First-principles data

When SiF4 adsorbed on Si(111), with one H on each top Si atom (coverage 0.87 per nm², intact) is calculated with r²SCAN+rVV10, the shortest adsorbate-surface Si(ads)···H(surf) contact (non-bonded) is 2.95 Å and the largest change in Si-F bond length on adsorption is 0.002 Å.
When SiH4 adsorption on Ge(100)-2×1 with a single H on each atom of every dimer (coverage 0.78 per nm², intact) is calculated with r²SCAN+rVV10, the shortest adsorbate-surface Si(ads)···H(surf) contact (non-bonded) is 2.99 Å and the largest change in Si-H bond length on adsorption is 0.004 Å.
When SiH4 on β-Si3N4(0001) with 6.0 H atoms bonded to surface Si and 6.0 NH groups per nm² (coverage 0.67 per nm², intact) is calculated with r²SCAN+rVV10, the shortest adsorbate-surface Si(ads)···H(surf) contact (non-bonded) is 2.98 Å and the largest change in Si-H bond length on adsorption is 0.005 Å.
We ran r²SCAN+rVV10 on trisilylamine adsorbed on AlN(0001), with NH2 on three in four of the top Al atoms and NH3 on the rest (coverage 1.00 per nm², intact) (remark: the slab has an unscreened polarization field) and found that its shortest adsorbate-surface Si(ads)···H(surf) contact (non-bonded) is 3.05 Å.
We ran r²SCAN+rVV10 on α-cristobalite SiO2(101) with 4.9 Si-CH3 per nm² and adsorbed Si2H6 (coverage 0.61 per nm², intact) and found that its shortest adsorbate-surface Si(ads)···H(surf) contact (non-bonded) is 2.98 Å, its largest Si-Si bond length change, adsorbed minus free molecule is 0.004 Å and its largest change in Si-H bond length on adsorption is 0.002 Å.